Simulation summary

Crystal; Symmetry; Theory; Result; measured
rhombohedral Tl2PtNp3O12; R-3m; HSE06; calculated direct band gap 2.57 eV; -
monoclinic LiGd(CN2)2; P21/m; HSE06; calculated direct band gap 4.38 eV; -
orthorhombic BaAc2NpN5; Immm; r²SCAN; "calculated direct band gap 0.48 eV; bandgap calculated with spin–orbit coupling (SOC) 0.00 eV"; -
trigonal CsRbOsF6; P312; HSE06; calculated direct band gap 2.30 eV; -
monoclinic K3Ba2AmO6; C2/m; HSE06; calculated direct band gap 2.74 eV; -
triclinic La3SbO7; P-1; HSE06; "calculated direct band gap 4.88 eV; bandgap calculated with spin–orbit coupling (SOC) 4.80 eV; calculated minimum direct band gap with spin-orbit coupling 4.87 eV"; -
C7H9NO; P21/c; HSE06; "calculated direct band gap 4.05 eV; bandgap calculated with spin–orbit coupling (SOC) 4.05 eV"; -
tetragonal Na2MoF6; P42/mnm; HSE06; calculated direct band gap 2.31 eV; -
orthorhombic CsCuZnSe2; Cmme; r²SCAN+rVV10; calculated direct band gap 2.28 eV; -
orthorhombic TlZn2F5; Cmcm; HSE06; "calculated direct band gap 4.94 eV; bandgap calculated with spin–orbit coupling (SOC) 4.44 eV; calculated minimum direct band gap with spin-orbit coupling 4.85 eV"; -
CsTlSiSeS2; C2/m; HSE06; "calculated direct band gap 3.37 eV; bandgap calculated with spin–orbit coupling (SOC) 3.04 eV; calculated minimum direct band gap with spin-orbit coupling 3.20 eV"; -
rhombohedral CsBe2PuF8; R32; HSE06; calculated direct band gap 3.76 eV; -
MnF2; Pa-3; HSE06; calculated direct band gap 4.69 eV; MnF2 (rutile, P42/mnm): band gap = 9.0 eV
monoclinic Sr2HgNpO6; C2/m; HSE06; calculated direct band gap 2.75 eV; -
monoclinic Bi6CoO8(SO4)2; C2; HSE06; "calculated direct band gap 3.61 eV; bandgap calculated with spin–orbit coupling (SOC) 3.20 eV"; -
triclinic SiOCl2; P-1; HSE06; "calculated direct band gap 7.24 eV; bandgap calculated with spin–orbit coupling (SOC) 7.14 eV"; -